Calculated properties

According to DFT (r2SCAN), Ti4N3 [Cmmm] has a Ti-projected mean phonon frequency of 275 cm^-1 and a N-projected mean phonon frequency of 543 cm^-1. According to r2SCAN+rVV10, tetragonal MgAl2Se4 [I-42m, no. 121] has a Mg-projected mean phonon frequency of 256 cm^-1, an Al-projected mean phonon frequency of 310 cm^-1 and a Se-projected mean phonon frequency of 145 cm^-1. At the DFT (r2SCAN) level, CuGaO2 [Pna21] shows a Cu-projected mean phonon frequency of 108 cm^-1, a Ga-projected mean phonon frequency of 237 cm^-1 and an O-projected mean phonon frequency of 445 cm^-1. According to DFT (r2SCAN), orthorhombic MgPd3O6 [Cmmm, no. 65] has a Mg-projected mean phonon frequency of 236 cm^-1, a Pd-projected mean phonon frequency of 248 cm^-1 and an O-projected mean phonon frequency of 501 cm^-1.